First-principles data

| Compound | Theory | Remark | Result |
|---|---|---|---|
| B2 PrHg(100) with a hexagonal tungsten carbide (10-10) overlayer | r2SCAN+rVV10 | - | separation work 3.59 J m⁻²; minimum interfacial distance 2.36 Å; junction contact potential 2.38 eV |
| rhombohedral LaCuO2(01-12) with a cubic zinc selenide (110) overlayer, lattice match 2 | r2SCAN+rVV10 | - | separation work 0.550 J m⁻²; minimum interfacial distance 1.95 Å; interface dipole (ID) 0.952 eV |
| monoclinic ScAl3N4(010) [wurtzite (11-20)] with a hexagonal Al5C3N(0001) overlayer | r2SCAN+rVV10 | - | separation work 1.51 J m⁻²; minimum interfacial distance 1.90 Å; interface dipole (ID) -0.119 eV |
| anti-K2NiF4-type Ca4P2O(001) with an α-Al(100) overlayer, lattice match 2 | r2SCAN+rVV10 | this method failed a lab check: work of separation | separation work 0.987 J m⁻² |
| fcc copper(110) with an orthorhombic hafnium disilicide (021) overlayer, lattice match 2 | r2SCAN+rVV10 | - | separation work 3.00 J m⁻²; minimum interfacial distance 2.17 Å; junction contact potential 0.362 eV |
| calcium carbonate (10−14) (calcite type)/iridium(111) interface | r2SCAN+rVV10 | this method failed a lab check: a work of adhesion's change between two substrates | ideal work of separation (W_sep) 0.820 J m⁻²; W_adh (upper limit 2 × metal surface energy) 0.820 J m⁻²; wetting angle 136 ° |
| cubic strontium titanate (110) with a tetragonal MnIr(112) overlayer | r2SCAN+rVV10 | this method failed a lab check: work of separation | separation work 1.72 J m⁻² |
| tetragonal Ga2AsP(100) [zincblende (110)] with a tetragonal Pt3Ge(112) overlayer | r2SCAN+rVV10 | this method failed a lab check: work of separation | separation work 2.06 J m⁻² |